Calculated properties

r2SCAN predicts that Ga₅Pd₂La₄ in P2/m has a mean Bader effective charge QB of La of 1.36 e, a mean Bader effective charge QB of Pd of -1.08 e and a mean Bader effective charge QB of Ga of -0.66 e.